DFT results

Zr3Au2In (space group P4/mmm), -1% uniaxial strain along [001] by r2SCAN meta-GGA → near-Fermi-level density of states (DOS, window half-width ≈ 0.2 eV) 0.843 states/eV per atom, uniaxial stress (+ tensile, − compressive) -0.903 GPa
YAgSe2 (space group P-421m) by SevenNet-0 (machine-learned potential) → E_f -1.2 eV per atom
Ce2GeCl2 (space group #164), pressure: 4 GPa by rev-vdW-DF2 → cell volume per atom 25 Å³/atom
TiCu2Al (space group #123), P4/mmm atomic arrangement with 33% mixed pairs by SevenNet-l3i5 (machine-learned potential) → energy relative to the ordered Fm-3m structure 95.23 meV atom⁻¹
indium vanadate (space group #88), +3% shear deformation between [100] and [001] by HSE06 hybrid DFT → calculated minimum direct energy gap 3.354 eV, strain energy Es 0.873 meV atom⁻¹, stress in shear 0.861 GPa
PbMgSn2Te4 (space group Cmmm) by MACE-MPA-0 (machine-learned potential) → E_f -0.5 eV per atom
indium disilicate (space group #11) by r2SCAN meta-GGA → average electron effective mass 0.35 m₀
Zn4NiAgGa2 (space group #123) by HISS → near-Fermi-level density of states (DOS, window half-width ≈ 0.2 eV) 0.237 states/eV per atom